First-principles data

amorphous mixed oxide of indium, gallium and zinc in the atomic proportions 1:1:4, Zn atom (bonded to 4 O; 3.91 Å from the defect) at interstitial H (charge -1; as a hydroxyl; nearest metals Zn at 2.4 Å, Ga at 2.6 Å, Zn at 2.6 Å, Ga at 2.7 Å and Zn at 2.8 Å) by HSE06 on r2SCAN geometries (remark: such values missed their lab check; a learned potential made the glass; the structure isn't a minimum in HSE06; it may ionize in a larger cell; metals trap two of the electrons, and in HSE06 such forms are almost never as stable as charge +1; includes a lasting rearrangement of the glass) -> zinc-67 quadrupolar coupling C_Q 35.2 MHz
HNMe2 adsorbed on bare Cu(110), coverage 0.93 per nm², intact by rev-vdW-DF2 -> shortest bond from adsorbate N to surface Cu 2.07 Å